Calculated properties

Ni2CuTe4S2 (Cm); rVV10; mean density of states in a window of roughly ±0.4 eV centred on EF 0.622 states/eV per atom
PtCo3Al4 (Im-3m); DFT (r2SCAN); calculated density 8.108 g cm⁻³; nearest-neighbor distance averaged over all atoms 2.518 Å; unit cell dimension a 5.814 Å; average distance d_avg from Co to the 8 nearest atoms 2.518 Å
Sc2TiSnN (P4/mmm); DFT (LDA); mean density of states in a window of roughly ±0.4 eV centred on EF 0.817 states/eV per atom
Mg2SeI2 (R-3m), sheet, 3 layers; HSE06+D3; calculated smallest direct gap 3.925 eV
KInS (Cmcm), (001) surface, 15.0 Å film; DFT (r2SCAN); surface energy 0.21 J/m²
Pd7Au6Sn3 (P4/mmm), neutral Sn on the Au site (site 3 of 3), 32-atom cell; HISS; mean density of states in a window of roughly ±0.4 eV centred on EF 0.256 states/eV per atom
Ga2Ge2O7 (P21/c), Bi substituting for Ge, 1 in 8; DD-RSH-CAM; calculated ε(lowest unoccupied) − ε(highest occupied) 3.283 eV; total spin magnetic moment of the cell 1 μB; maximum spin magnetic moment on a single atom 0.322 μB
HfZr3CN3 (P4mm), (110) face, 9.1 Å film; DFT (r2SCAN); nearest-neighbor distance averaged over all atoms 2.192 Å; z_max − z_min of the slab's atomic positions 7.123 Å; minimum atomic pair distance r_min 2.080 Å